Simulation summary

BaMg5Si3 (Cmcm) was studied in DFT (r2SCAN) (remark: may be too low, without LO-TO splitting), where its frequency of the highest phonon mode equals 372 cm⁻¹.

ordered Cd0.75Zn0.25Te (P-43m) (temp. 300 K) was studied in r2SCAN+rVV10, where its wavenumber below which vibrational modes carry 50% of the heat current equals 25 cm⁻¹ and its wavenumber below which vibrational modes carry 90% of the heat current equals 64 cm⁻¹.